Q: What does B2GP-PLYP-D3(BJ)//ωB97X-D3(BJ) give for the gas-phase dissociative ionization e⁻ + BH(NMe2) → B(NMe2) + H⁺ + 2 e⁻ (remark: not checked against measurements)?
A: The thermochemical reaction threshold ΔE(0 K) is 16.59 eV.

Q: What does ωB97M-V//ωB97X-D3(BJ) give for the reaction SbCl2(SH)⁺(g) → SbCl2⁺(g) + SH(g) (remark: not checked against measurements)?
A: The fragmentation energy at 0 K is 1.27 eV.

Q: What does r²SCAN+rVV10 give for wurtzite AlN alloyed with Gd at 8.33% of the cation sites ((0001) film at +2% biaxial strain, one quasi-random Al44Gd4N48 cell)?
A: The (Z*_11 + Z*_22)/2 of Al, mean, with axis 3 along c is 2.57 e, the mean transverse (Born) effective charge Z*_T of Al for displacement and polarization along c is 2.74 e, the (Z*_11 + Z*_22)/2 of Gd, mean, with axis 3 along c is 3.15 e, the mean transverse (Born) effective charge Z*_T of Gd for displacement and polarization along c is 3.43 e, the (Z*_11 + Z*_22)/2 of N, mean, with axis 3 along c is -2.62 e and the mean transverse (Born) effective charge Z*_T of N for displacement and polarization along c is -2.79 e.

Task: estimate the HSE06-D3(BJ)//r²SCAN+rVV10 result for butylphosphonic acid adsorbed on amorphous Ta2O5 with 4.7 OH per nm² (1.27 nm² cell) (remark: not checked against measurements; one patch of a glass that a learned potential made; the slab has a lower form).
Answer: adsorption energy of the intact molecule, negative when bound -2.28 eV

Q: What does PBE0-D3(BJ)//ωB97X-D3(BJ) give for the gas-phase ion-pair formation e⁻ + V(NEtMe)2 → V(NEtMe)⁻ + NEtMe⁺ (rearranged) + e⁻ (remark: not checked against measurements)?
A: The thermochemical reaction threshold ΔE(0 K) is 7.92 eV.

Task: estimate the r²SCAN+rVV10//rev-vdW-DF2 result for dissociation of adsorbed RuH(PF3)3 into Ru(PF3)3* and H* on Al-terminated RuAl(100) (remark: this method puts whole depositions too far uphill).
Answer: reaction energy for separately adsorbed reactants and products -0.30 eV

Task: estimate the rev-vdW-DF2 result for the reaction Ru(dmpd)* → Ru(CH3C(CH2)CHC(CH2)CH2)* + H* on Ru(10-15) (dmpd: 2,4-dimethylpentadienyl).
Answer: d_TS(C-H), breaking bond 1.44 Å, imaginary frequency of the transition state (magnitude, rigid slab) 717 cm⁻¹, transition-state net Bader charge of the adsorbate -0.32 e and zero-point energy contribution to the forward activation barrier -0.14 eV

Task: estimate the r²SCAN result for an In atom (bonded to 6 O; to 5 O without the defect; 3.02 Å from the defect) at interstitial H (charge -1; as a hydroxyl; nearest metals In at 2.6 Å, Zn at 2.6 Å, Ga at 2.7 Å, Ga at 2.8 Å and In at 3.0 Å) in amorphous InGaZnO4 (remark: not checked against measurements; a learned potential made the glass; metals trap two of the electrons, and in HSE06 such forms are almost never as stable as charge +1; includes a lasting rearrangement of the glass; without the cell's charged background, about 0.2 eV higher per unit of positive charge; with the core hole its sign may differ).
Answer: initial-state contribution to the In 1s binding energy shift from the average over In atoms in the defect-free film 0.08 eV and ΔE_B(In 1s, initial state) with respect to the same site in the defect-free cell 0.06 eV

Q: What does LAK on r²SCAN geometries give for an O atom (bonded to 2 In, 1 Ga and 1 Zn; 3.95 Å from the defect) at interstitial H (charge -1; as H on metal; nearest metals Zn at 1.5 Å, Ga at 2.1 Å, In at 2.6 Å, In at 3.2 Å and Ga at 3.5 Å) in a-InGaZnO (In:Ga:Zn = 2:1:1) (remark: such values missed their lab check; a learned potential made the glass; usually not the lowest form at this charge; the sign means little, as η is near 1)?
A: The ¹⁷O C_Q is -0.94 MHz.

Task: estimate the r²SCAN result for Ir [No. 225] (under a constant hydrostatic pressure of 8 GPa, in tension along [100], other stresses relaxed, stress and strain counted from the hydrostatic state) (remark: past the first instability in r2SCAN).
Answer: lowest normal-mode frequency of a small supercell at tensile strain ε = 12.5% (centre-of-mass translations omitted, negative for an unstable mode) -1.67 THz and lowest normal-mode frequency of a small supercell at tensile strain ε = 20% (centre-of-mass translations omitted, negative for an unstable mode) -3.67 THz

Task: estimate the r²SCAN+rVV10 result for InMe3 adsorbed on a free monolayer of h-BN (coverage 0.74 per nm², intact).
Answer: q_ads (Bader, net) -0.02 e and adsorption-induced vacuum level shift 0.19 eV

Q: What does r²SCAN+rVV10 give for the reaction N (adatom) + Ge (top layer) → N (top layer) + Ge (adatom) (incorporation of an adatom) on clean Si(001)-2×1, with its top layer of Ge (2.36 nm² cell) (remark: its k-points omit Γ, so the gap may be too wide)?
A: The highest occupied level of the slab (with N as an adatom, relative to vacuum) is -5.17 eV, the lowest unoccupied level of the slab (with N as an adatom, relative to vacuum) is -4.81 eV, the highest occupied level of the slab (with N in the top layer, and the Ge atom that it displaced as an adatom nearby, relative to vacuum) is -5.07 eV and the lowest unoccupied level of the slab (with N in the top layer, and the Ge atom that it displaced as an adatom nearby, relative to vacuum) is -4.40 eV.

Task: estimate the r²SCAN result for wurtzite GaN alloyed with Fe at 8.33% of the cation sites (stress-free, one quasi-random Ga44Fe4N48 cell) (remark: the same calculation in HSE06 missed its lab check).
Answer: calculated band gap E_g (counting any defect levels) 1.42 eV

Task: estimate the r²SCAN result for polar orthorhombic Hf0.5Zr0.5O2 (space group Pca2_1) with 3.12% of the cations replaced by Ga and 1.56% of the anions replaced by F (stress-free, one quasi-random Zr16Hf15GaO63F cell, lowest unconstrained path found for polarization reversal in 32 formula units) (remark: not checked against measurements; its saddle is one of uniform reversal).
Answer: transition-state energy for polarization switching, relative to the initial polar state 48.2 meV per formula unit

Q: What does r²SCAN+rVV10 give for one H2O molecule in carbon-doped oxide (SiCOH) with two CH3 for every three Si (amorphous Si27C18O45H54 model) (at one cell's bottleneck, centred 2 Å from the nearest atom of the undisturbed glass, closest contact H to H 2.08 Å, at the transition state) (remark: the glass is a bond-switching model; a lower path may be missing)?
A: The rigid-host harmonic ω_max of the guest is 3840 cm⁻¹, the 2nd highest harmonic frequency from the guest-only partial Hessian is 3740 cm⁻¹, the rigid-host harmonic frequency ω of guest mode 3 (in descending order of frequency) is 1600 cm⁻¹, the guest harm. vib. freq. (4th highest, glass fixed) is 320 cm⁻¹, the guest harm. vib. freq. (5th highest, glass fixed) is 300 cm⁻¹ and the guest harm. vib. freq. (6th highest, glass fixed) is 200 cm⁻¹.

Q: What does r²SCAN with HSE06 band edges give for C on O's site in cubic Y2O3 [Ia-3]?
A: The ZPL position for hole capture by a center of charge 0 is 2.86 eV, the relaxation energy E_rel (hole capture, initial charge 0) is 1.56 eV, the mean energy of the phonons coupled to hole capture by a centre of charge 0 is 31 meV, the lower bound on the Huang–Rhys factor S for hole capture in charge state 0 is 50.7, the crossing-point barrier for nonradiative multiphonon hole capture by the center in charge state 0 is 0.27 eV and the photoluminescence linewidth at 300 K for recombination of a valence-band hole with the defect in charge state 0 is 0.71 eV.